- NaLiPtO3 (No. 11): r²SCAN shifted to the HSE06 gap onset of direct absorption at 1 per μm 3.58 eV, theoretical onset above band gap 0.28 eV, onset of direct absorption at 10 per μm 3.83 eV, direct absorption at 589 nm 0.00 per μm, efficiency of an ideal solar cell 0.5 μm thick by direct absorption 0.9 %